First-principles data

BaN3Cl [P21/m], (010) surface, 4.4 Å film by PET-MAD-S 1.6 (machine-learned potential) => surface energy 0.31 J/m2
rhombohedral BaSrPtSi (barium strontium platinum silicide) [R3m], (11-20) surface, 4.3 Å film by r2SCAN meta-GGA => surface energy 0.61 J/m2
tetragonal Ti2WRh intermetallic [P4/mmm], (110) surface, 8.7 Å film by DFT-LDA (remark: doubtful: it includes the strain energy of another functional's geometry) => surface energy 2.78 J/m2
tetragonal BaPdCuGa2 intermetallic [P4/nmm], (110) surface, 4.4 Å film by DFT (PBEsol) => surface energy 0.83 J/m2
β-PtO2 [Pnnm], (110) surface, 9.5 Å film by SevenNet-l3i5 (machine-learned potential) => surface energy 1.04 J/m2
monoclinic Fe2Co3Ni2 intermetallic [C2/m], (100) surface, 7.7 Å film by DFT (PBEsol) => surface energy 2.94 J/m2
monoclinic In2Al2PSb3 [Cm], (010) surface, 8.7 Å film by PET-MAD-S 1.6 (machine-learned potential) => surface energy 0.56 J/m2
orthorhombic TaV5W6 intermetallic [Immm], (001) surface, 6.5 Å film by HSE06 hybrid DFT (remark: doubtful: it includes the strain energy of another functional's geometry) => surface energy 3.47 J/m2